r2SCAN+rVV10 predicts that Cl6CsTlZn2 (C2/c) has a band centre from the valence band top (filled shells, Zn 3d) of -5.61 eV, an electrons per atom (filled shells, Cl 3p) of 5.7 and a band centre from the valence band top (filled shells, Cl 3p) of -2.02 eV. r2SCAN+rVV10 gives BaIn2As2 (P2/m) a band centre from the valence band top (filled shells, As 4s) of -10.61 eV, an electrons per atom (filled shells, As 4p) of 4.1 and a band centre from the valence band top (filled shells, As 4p) of -2.55 eV. r2SCAN+rVV10 gives Ag2SiTe3 (Cmc2_1) a band centre from the valence band top (filled shells, Te 5p) of -2.94 eV. r2SCAN+rVV10 predicts that Ba2NpS6 (P4_2/nmc) has a band centre from the valence band top (filled shells, S 3p) of -2.67 eV. DFT-r2SCAN gives InPSZn (R3m) a band centre from the valence band top (filled shells, P 3p) of -2.44 eV, an electrons per atom (filled shells, S 3p) of 5.0 and a band centre from the valence band top (filled shells, S 3p) of -3.27 eV. r2SCAN+rVV10 predicts that HgGa2TeSe3 (P1) has a band centre from the valence band top (filled shells, Te 5s) of -10.64 eV, an electrons per atom (filled shells, Te 5p) of 4.3, a band centre from the valence band top (filled shells, Te 5p) of -2.10 eV, an electrons per atom (filled shells, Se 4p) of 4.6 and a band centre from the valence band top (filled shells, Se 4p) of -2.52 eV. r2SCAN+rVV10 gives LaTeI (Pmmn) a band centre from the valence band top (filled shells, Te 5p) of -1.14 eV, an electrons per atom (filled shells, I 5p) of 5.3 and a band centre from the valence band top (filled shells, I 5p) of -1.74 eV. r2SCAN+rVV10 gives KSr2LaTe4 (P2/m) a band centre from the valence band top (filled shells, Te 5s) of -9.82 eV, an electrons per atom (filled shells, Te 5p) of 5.1 and a band centre from the valence band top (filled shells, Te 5p) of -1.40 eV. r2SCAN+rVV10 gives Rb2CaCeSe4 (P2/m) a band centre from the valence band top (filled shells, Se 4p) of -1.20 eV. r2SCAN+U+rVV10 gives AgBr4FeTl (I-4) a band centre from the valence band top (filled shells, Fe 3d) of -4.24 eV, an electrons per atom (filled shells, Br 4p) of 5.5 and a band centre from the valence band top (filled shells, Br 4p) of -2.33 eV. r2SCAN+rVV10 gives BrI2In2 (P1) a band centre from the valence band top (filled shells, Br 4p) of -2.95 eV. r2SCAN+rVV10 predicts that Ba2Cl7Eu (P2_1/c) has a band centre from the valence band top (filled shells, Cl 3p) of -1.39 eV. r2SCAN+rVV10 predicts that As2Br6Cl3Cs3 (P-3m1) has a band centre from the valence band top (filled shells, Br 4p) of -1.99 eV, an electrons per atom (filled shells, Cl 3p) of 5.6 and a band centre from the valence band top (filled shells, Cl 3p) of -1.96 eV. r2SCAN+rVV10 predicts that Br8HgSn4 (C2/m) has a band centre from the valence band top (filled shells, Br 4p) of -2.14 eV. r2SCAN+rVV10 predicts that Ag2Br8SrTh (P-1) has a band centre from the valence band top (filled shells, Br 4p) of -2.28 eV. r2SCAN+rVV10 predicts that AgCsNpS3 (Cmcm) has a band centre from the valence band top (filled shells, Np 5f) of -0.79 eV, an electrons per atom (filled shells, S 3p) of 4.7 and a band centre from the valence band top (filled shells, S 3p) of -2.31 eV. r2SCAN+rVV10 predicts that BaAs2Te2Se6 (P-1) has a band centre from the valence band top (filled shells, Te 5s) of -11.41 eV, an electrons per atom (filled shells, Te 5p) of 3.7, a band centre from the valence band top (filled shells, Te 5p) of -3.65 eV, an electrons per atom (filled shells, Se 4p) of 4.5 and a band centre from the valence band top (filled shells, Se 4p) of -2.59 eV. r2SCAN+rVV10 predicts that AcBr6CdK (P-31c) has a band centre from the valence band top (filled shells, Ac 5f) of -0.72 eV, an electrons per atom (filled shells, Br 4p) of 5.5 and a band centre from the valence band top (filled shells, Br 4p) of -0.88 eV. r2SCAN+U predicts that Rb2LiCeI6 (Fm-3m) has a band centre from the valence band top (filled shells, I 5p) of -1.64 eV. r2SCAN+rVV10 predicts that AgRb2S6U2 (C2/m) has a band centre from the valence band top (filled shells, U 5f) of -1.41 eV, an electrons per atom (filled shells, S 3p) of 4.6 and a band centre from the valence band top (filled shells, S 3p) of -2.97 eV. r2SCAN+rVV10 predicts that AuBr8Tl5 (I-4) has a band centre from the valence band top (filled shells, Br 4p) of -2.14 eV. r2SCAN+rVV10 predicts that As2LiRbSi (C2/m) has a band centre from the valence band top (filled shells, As 4p) of -2.78 eV. r2SCAN+rVV10 predicts that AtLaS (R-3m) has a band centre from the valence band top (filled shells, At 6p) of -1.32 eV. r2SCAN+rVV10 gives Br4HgIIn (C2/m) a band centre from the valence band top (filled shells, I 5p) of -1.03 eV, an electrons per atom (filled shells, Br 4p) of 5.4 and a band centre from the valence band top (filled shells, Br 4p) of -1.57 eV. r2SCAN+rVV10 predicts that Br4I2K2Nb (C2/m) has a band centre from the valence band top (filled shells, Br 4p) of -3.08 eV. r2SCAN+rVV10 predicts that CrPSe3S (C2/m) has a band centre from the valence band top (filled shells, S 3p) of -3.86 eV. r2SCAN+rVV10 predicts that Cs2CdNp2S6 (C2/m) has a band centre from the valence band top (filled shells, Np 5f) of -0.71 eV, an electrons per atom (filled shells, S 3p) of 4.7 and a band centre from the valence band top (filled shells, S 3p) of -1.95 eV. r2SCAN+rVV10 gives C17H16Cl2FePdS2 (P-1) a band centre from the valence band top (filled shells, H 1s) of -6.47 eV, an electrons per atom (filled shells, S 3p) of 3.9, an electrons per atom (filled shells, Cl 3p) of 5.5 and a band centre from the valence band top (filled shells, Cl 3p) of -2.17 eV. r2SCAN+rVV10 gives Cu2Se4SnSr (I222) a band centre from the valence band top (filled shells, Se 4p) of -3.74 eV. r2SCAN+rVV10 gives CsLiS2Sn (C2/m) a band centre from the valence band top (filled shells, S 3p) of -2.16 eV. r2SCAN+U+rVV10 gives MnGa2I2Cl6 (C2/m) a band centre from the valence band top (filled shells, I 5p) of -0.79 eV, an electrons per atom (filled shells, Cl 3p) of 5.4 and a band centre from the valence band top (filled shells, Cl 3p) of -2.83 eV. r2SCAN+rVV10 predicts that C6H18SSi2 (C2/c) has a band centre from the valence band top (filled shells, S 3p) of -1.47 eV.